BaSrNb4O12 (space group P2/m)
functional: BEEF-vdW
remark: doubtful
directionally averaged hole effective mass (harmonic mean): 1.866 mₑ

Zr2PtNiSi2 (space group R3m)
functional: WC
directionally averaged hole effective mass (harmonic mean): 0.861 mₑ

HfAgScS4 (space group Imma)
functional: GGA-PBEsol
directionally averaged hole effective mass (harmonic mean): 0.323 mₑ

Rb2TeCl4Br2 (space group I4/mmm)
functional: r²SCAN
directionally averaged hole effective mass (harmonic mean): 1.315 mₑ

CdK2GeO4 (space group I-4)
functional: GGA-PBEsol
remark: doubtful
directionally averaged hole effective mass (harmonic mean): 5.197 mₑ

LuGaO3 (space group Cmcm)
functional: AM05
directionally averaged hole effective mass (harmonic mean): 1.062 mₑ

ordered AlAs0.375Sb0.625 (space group R3m)
functional: OFR2
directionally averaged hole effective mass (harmonic mean): 0.243 mₑ

CTe2 (space group Pbcn)
functional: DFT-LDA
directionally averaged hole effective mass (harmonic mean): 0.248 mₑ

Zn5CdS6 (space group R3), +4.5% strain applied along the [11-20] axis
functional: WC
directionally averaged hole effective mass (harmonic mean): 0.427 mₑ

C12H10Cl2HgN2O4 (space group P-1)
functional: vdW-DF-cx
remark: doubtful
directionally averaged hole effective mass (harmonic mean): 2.077 mₑ

In3GaSe4 (space group P3m1)
functional: DFT-LDA
remark: doubtful: the gap is so narrow that the bands may be inverted
directionally averaged hole effective mass (harmonic mean): 0.088 mₑ

LaNaK2F6 (space group I4/m), (001) biaxial strain, ε = +0.75%
functional: r²SCAN
remark: doubtful
directionally averaged hole effective mass (harmonic mean): 4.143 mₑ

GeSc2S4 (space group I-4m2)
functional: r²SCAN
directionally averaged hole effective mass (harmonic mean): 0.185 mₑ

IBr3 (space group P-1), in the unit cell of ICl3
functional: rev-vdW-DF2
directionally averaged hole effective mass (harmonic mean): 1.623 mₑ

C38H22 (space group P21/c), under 0.5 GPa pressure
functional: r²SCAN
directionally averaged hole effective mass (harmonic mean): 2.853 mₑ

YAgSe2 (space group R-3m)
functional: GGA-PBEsol
directionally averaged hole effective mass (harmonic mean): 0.268 mₑ
modulus of rigidity (Hill average): 19.16 GPa
E_VRH: 52.61 GPa
elastic constant C11: 119.9 GPa
elastic constant C12: 53.03 GPa